Computed values

| Crystal | Symmetry | System | Method | Remark | Result |
|---|---|---|---|---|---|
| bare AlN(10-10) | - | surface Al atom (bonded to H and 3 N; 0.1 Å above the adsorbate-free surface's top heavy atom) beside reacted SiH4 (split into SiH3 (on N) and H (on Al)), coverage 1.08 per nm² | HSE06 ΔSCF on r2SCAN+rVV10 geometries | its lab check passed, but had no case like this; other products may be lower | core-level Al 2p3/2 binding-energy shift (relative to the substrate's own line) 0.51 eV |
| interstitial H in amorphous In-Ga-Zn-O with an In:Ga:Zn atomic ratio of 2:1:2 | - | avg. over O sites with 1 O–In, 1 O–Ga and 2 O–Zn bonds | r2SCAN meta-GGA | a learned potential made the glass; not checked against measurements | energy relative to the average O site (charge +1) 0.09 eV |
| SiHF adsorbed at the Ru/Si-terminated (110) face of CsCl-type RuSi | - | - | rev-vdW-DF2 | this method missed its lab check | formation energy (against HF(g), SiH4(g) and H2(g)) -2.05 eV |
| the reaction CCN* → CN* + C* on Si-terminated PtSi(011) (axes b < a < c) | - | - | RPBE//rev-vdW-DF2 | not checked against measurements | reaction energy (each species adsorbed separately) 0.85 eV |
| bare Mo(110) | - | reaction MoO2Cl2 → MoO2Cl* + Cl* at a full inhibitor layer of benzotriazole (bound by benzotriazole → C6H5N3*; 2.0 per nm²), less one molecule per cell,, 1.54 nm² cell | optB88-vdW//r2SCAN+rVV10 | not checked against measurements | reaction energy (from the separated reactants to the adsorbed products) -5.03 eV |
| unpassivated surface of amorphous InGaZnO4 | - | etch step *GaBr2 + HBr(g) → *GaBr2-Br + H (on 1 Br) (HBr splitting its H-Br bond; once the site has reacted with 2 HBr), at a site with one Ga that starts bonded to O at 1.86, O at 1.96, O at 2.01, O at 2.03 and Br at 2.36 Å, 1.16 nm² cell | r2SCAN+rVV10 | one patch of a glass that a learned potential made; the path only exchanges a proton, and ends with the molecule whole; the reference surface relaxed to a lower form; the site starts with other ligands than the equation's; charges from the smooth valence density | total Bader charge of the atoms that came from the gas (at the transition state) -0.07 e |
| removal of one neutral hydrogen atom from BHI⁺ in vacuum to leave BI⁺ | - | - | ωB97M-V//ωB97X-D3(BJ) | not checked against measurements | dissociation energy at 0 K 4.91 eV |
| the gas-phase dissociative ionization e⁻ + NEtMe → CH3NCHCH3 + H⁺ + 2 e⁻ | - | parent molecule: ethylmethylaminyl radical | ωB97M-V//ωB97X-D3(BJ) | not checked against measurements | thermochemical threshold energy at 0 K 14.72 eV |
| (0001) face of beta-Si3N4 carrying 6.0 NH2 and 6.0 NH groups per square nanometer | - | etch step (*N)2(*NH)SiBr + HF(g) + H2O(g) → (*N)2SiBrF···*NH2 + H2O(g) (HF adding across the Si-N back bond (to *NH), with H2O as the proton's relay), simulation cell of 1.50 nm² | HSE06-D3(BJ)//r2SCAN+rVV10 with a ωB97M-V cluster correction | r2SCAN+rVV10 missed its lab check on barriers | activation barrier (from the adsorbed state) 1.70 eV; transition-state energy (relative to the separated reactants) 0.63 eV |
| m-HfO2 | - | Nb(Hf)-V(O) pair, O site surrounded by 4 Hf atoms averaging 2.20 Å away, m_tot(q = 0) = 1 μB, m_tot(q = -1) = 2 μB | DD-r2SCAN | such values missed their lab check | emission width at 0 K (electron capture at charge 0) 0.50 eV |
| P21/c-phase HfO2 with 6.25% of cation sites Y, 3.12% of cation sites Ti and 1.56% of O sites vacant to compensate charge | - | unstressed, disorder represented by a single Hf29Y2TiO63 quasirandom cell | r2SCAN+rVV10 | - | mean static permittivity (at fixed strain) 17.4; lowest principal static permittivity (at fixed strain) 14.8; middle principal static permittivity (at fixed strain) 17.9; highest principal static permittivity (at fixed strain) 19.4 |
| anatase TiO2 | I4_1/amd | N(i) defect, at the lowest point of the migration energy curve | HSE06 hybrid DFT | not checked against measurements | relaxation volume (charge +3, Fermi level at the valence band top) 14.1 Å³; relaxation volume (charge +3, Fermi level at the conduction band bottom) 13.4 Å³ |